a-InGaZnO₄ cooled at a rate of 3 × 10¹² K/s, O atom (neighbours Ga at 1.82 Å (which has 4 O), Ga at 1.85 Å (3 O), Zn at 2.03 Å (5 O); 3.08 Å from the defect) at an O vacancy (charge +1; the missing O was bonded to 1 In, 1 Ga and 1 Zn; nearest metals Ga at 1.9 Å, In at 2.1 Å, Zn at 2.2 Å, Ga at 3.6 Å and Ga at 3.7 Å) by HSE06 on r2SCAN geometries (remark: a learned potential made the glass; this form is never the stable one in HSE06) -> s-channel spin population in the atom's projector augmented-wave sphere 0.006 electrons, p spin population ρp inside the atom's PAW sphere 0.046 electrons